1. InGaZnO4 (P2/m), chromium-on-gallium substitution (CrGa), Ga and Zn ordered in rows, charge 0, spin 3/2, about Cs symmetry, nucleus: In with 6 O at 2.16 to 2.25 Å, 3.67 Å from the atom with the most spin: r2SCAN on HSE06 geometries (remark: the isotropic part lacks core polarization) isotropic ¹¹⁵In hyperfine coupling a 16.4 MHz, axial ¹¹⁵In hyperfine coupling b (A∥ = a + 2b) 0.83 MHz